formula; symmetry; case; functional; remark; result
LiAg3Ru2O6; C2/m; -; BEEF-vdW; -; "DOS within ~0.4 eV of EF 0.359 states/eV per atom; spin polarisation near the Fermi level -70.41 %; maximum site-projected spin moment 1.471 μB"
Y8AuGe5; I-4; neutral Va_Y defect (next to 1 Au and 2 Ge), supercell size: 28 atoms; DFT-PBEsol; -; DOS within ~0.4 eV of EF 0.570 states/eV per atom
Ca5Ge3; I4/mcm; neutral Ca vacancy (4-fold site), 32-atom cell; DFT-PBEsol; doubtful: the average over energy may be far from the value at the Fermi level itself, and can even change the other way; DOS within ~0.4 eV of EF 0.591 states/eV per atom
Ni6In2C; Fm-3m; neutral C_i defect, supercell size: 36 atoms; HISS; -; DOS within ~0.4 eV of EF 0.363 states/eV per atom